Computed values

## amorphous phase of InGaZnO₄ (270 K/ps quench), O atom (bonded to 1 In, 1 Ga and 2 Zn at 1.89 to 2.17 Å), undefected host, quenched structure no. 1
LAK on r2SCAN geometries results
remark: such values missed their lab check; a learned potential made the glass
quadrupole coupling C_Q of ¹⁷O: -2.16 MHz